orthorhombic Na4GaVN4 (I222, #23) by r²SCAN => E_f -0.5 eV/atom
rhombohedral U2Ta4Al7 (R-3m, #166) by r²SCAN => E_f -0.3 eV/atom
Be4SiN4 (Pnnm) by HSE06 => E_f -1.2 eV/atom
ScHf6Pt7Ge7 (Imm2) by r²SCAN => E_f -1.1 eV/atom
Cu3Au-type PaIr3 by r²SCAN => E_f -0.9 eV/atom
rhombohedral RbCu4P2 (R-3m, #166) by r²SCAN => E_f -0.2 eV/atom
rhombohedral ScZr2TlB5 (R-3m, #166) by r²SCAN => E_f -0.9 eV/atom
Lu5Si9N17 (P-42m) by r²SCAN => E_f -1.5 eV/atom
monoclinic LiCaLaWO6 (P2_1, #4) by r²SCAN => E_f -3.0 eV/atom
orthorhombic Pt3AgSn4 (Cmce, #64) by r²SCAN => E_f -0.4 eV/atom
cubic Ta8CoPt7Ga8 (F-43m, #216) by r²SCAN => E_f -0.6 eV/atom
trigonal CsBaHf6N9 (P312, #149) by r²SCAN => E_f -1.7 eV/atom